Formula; Space group; System; Theory; Cell volume per atom [Å^3/atom]
cubic PtSi₂; Fm3̄m, cubic; -; PBEsol; 15.9
ZnPd2Cu; Fm-3m; +1.6% biaxial strain in the (110) plane; PBEsol; 13.5
tetragonal CsRbSr₂Bi₂; P4mm, tetragonal; -; PBEsol+D3; 46.3
MgZnS2; P3m1; +2% uniaxial strain along [1-100]; vdW-DF-cx; 21.8